W5VN6 in P3m1 / MACE-MPA-0 (machine-learned potential) (remark: doubtful: the cell is unstable against strain in DFT) / shear modulus (Hill average) 54.86 GPa / Young's modulus (Hill average) 150.6 GPa / elastic constant C11 330.8 GPa / elastic constant C12 212.7 GPa / elastic constant C13 140.4 GPa / elastic constant C33 211.9 GPa
TiTcPtAl in F-43m / PET-OMat-S (machine-learned potential) / shear modulus (Hill average) 104.2 GPa / Young's modulus (Hill average) 266.1 GPa / elastic constant C11 341.3 GPa / elastic constant C12 127.9 GPa / elastic constant C44 102.5 GPa / Poisson's ratio (Hill average) 0.277
Mn5B3 in I4/mcm / MACE-MPA-0 (machine-learned potential) / shear modulus (Hill average) 171.8 GPa / Young's modulus (Hill average) 418.1 GPa / elastic constant C11 473.3 GPa / elastic constant C12 95.33 GPa / elastic constant C13 163.6 GPa / elastic constant C33 420.5 GPa
Sc3Y2Al2N7 in R3m / PET-OMAD-S (machine-learned potential) / shear modulus (Hill average) 123.7 GPa / Young's modulus (Hill average) 306.2 GPa / elastic constant C11 371.4 GPa / elastic constant C12 124.4 GPa / elastic constant C13 87.98 GPa / elastic constant C33 409.3 GPa
LaSnO2Br in Fmm2 / MACE-MPA-0 (machine-learned potential) / shear modulus (Hill average) 29.87 GPa / Young's modulus (Hill average) 75.51 GPa / highest zone-centre vibration of the computed cell 480.6 cm⁻¹ / energy relative to the I4mm order 19.20 meV/atom / Poisson's ratio (Hill average) 0.264 / longitudinal speed of sound in a polycrystal 3.945 km/s
CsFeF6 in R-3 / r²SCAN / shear modulus (Hill average) 5.61 GPa / Young's modulus (Hill average) 15.17 GPa / elastic constant C11 33.07 GPa / elastic constant C12 12.16 GPa / elastic constant C13 5.68 GPa / elastic constant C33 41.24 GPa
NaScTe2 in R-3m / GGA-PBEsol / shear modulus (Hill average) 21.05 GPa / Young's modulus (Hill average) 52.72 GPa / elastic constant C11 72.54 GPa / elastic constant C12 19.94 GPa / elastic constant C13 21.51 GPa
AgHg2AlSe2S2 in P1 / PET-OMAD-S (machine-learned potential) / shear modulus (Hill average) 16.44 GPa / Young's modulus (Hill average) 45.02 GPa / Poisson's ratio (Hill average) 0.369 / longitudinal speed of sound in a polycrystal 3.516 km/s / transverse speed of sound in a polycrystal 1.601 km/s / elastic Debye temperature 184.9 K
SrVF6 in Fm-3m / PET-OMat-S (machine-learned potential) / shear modulus (Hill average) 18.20 GPa / Young's modulus (Hill average) 48.58 GPa / elastic constant C11 124.9 GPa / elastic constant C12 11.00 GPa / elastic constant C44 6.33 GPa / Poisson's ratio (Hill average) 0.335
In4AlP3Sb2 in Imm2, same cell size and shape as In4AlAs3Sb2 / r²SCAN / shear modulus (Hill average) 29.27 GPa / Young's modulus (Hill average) 71.94 GPa / Poisson's ratio (Hill average) 0.229 / longitudinal speed of sound in a polycrystal 4.265 km/s / transverse speed of sound in a polycrystal 2.529 km/s
TlSbTe2 in R3m / PET-OMat-S (machine-learned potential) / shear modulus (Hill average) 10.39 GPa / Young's modulus (Hill average) 27.06 GPa / elastic constant C11 33.50 GPa / elastic constant C12 14.18 GPa / elastic constant C13 16.40 GPa / elastic constant C33 47.88 GPa
wolframite-type GaNbO4 / MACE-MPA-0 (machine-learned potential) / shear modulus (Hill average) 61.67 GPa / Young's modulus (Hill average) 165.6 GPa / Poisson's ratio (Hill average) 0.343 / longitudinal speed of sound in a polycrystal 6.763 km/s / transverse speed of sound in a polycrystal 3.306 km/s / elastic Debye temperature 495.4 K
InCu2Sn4 in R-3m / PET-OMat-S (machine-learned potential) / shear modulus (Hill average) 11.36 GPa / Young's modulus (Hill average) 31.81 GPa / elastic constant C11 73.67 GPa / elastic constant C12 47.84 GPa / elastic constant C13 44.21 GPa / elastic constant C33 61.56 GPa
PdCo6Sn4 in P3m1 / PET-OMat-S (machine-learned potential) / shear modulus (Hill average) 29.72 GPa / Young's modulus (Hill average) 81.50 GPa / elastic constant C11 180.9 GPa / elastic constant C12 98.89 GPa / elastic constant C13 86.89 GPa / elastic constant C33 102.1 GPa
V5Mo2 in I4/mmm / PET-OMat-S (machine-learned potential) / shear modulus (Hill average) 33.37 GPa / Young's modulus (Hill average) 94.66 GPa / elastic constant C11 300.6 GPa / elastic constant C12 137.6 GPa / elastic constant C13 142.8 GPa / elastic constant C33 291.7 GPa
FeCoPtPd in Pmmm / EAM (force field) / shear modulus (Hill average) 59.82 GPa / Young's modulus (Hill average) 163.8 GPa / Poisson's ratio (Hill average) 0.369 / longitudinal speed of sound in a polycrystal 4.656 km/s / transverse speed of sound in a polycrystal 2.118 km/s / elastic Debye temperature 302.6 K